First-principles data

## ZnMgSi (P6₃mc)
DFT (r2SCAN) results
ρ_calc: 3.87 g cm⁻³
electronic density of states at the Fermi level N(EF): 0.146 per eV per atom

## InSnPS (P3m1)
r2SCAN+rVV10 results
hole effective mass in the heaviest direction: 1.51 m_0
splitting between the top two valence bands at the VBM: 0.82 eV
minimum interband spacing to the next-higher band over near-edge electron states: 1.50 eV
minimum VB1–VB2 splitting over states near the VBM: 0.62 eV
mean effective mass m* of the heavier charge carrier: 0.37 m_0

## Li₆AsN (R-3m)
DFT-PBEsol results
net spin moment: 0.00 Bohr magnetons per atom

## Nb₅PbSe₈ (C2/m)
r2SCAN, from the optical spectrum results
free-carrier plasma frequency ωp: 1.82 eV